Simulation summary

InGeSn4Te6 (C2/m) / DFT (r2SCAN) (remark: doubtful: the cell and its end members may not have kept one structure) / energy of mixing from InSn2Te3 and GeSn2Te3 in the P-3m1 structure 2.876 meV/atom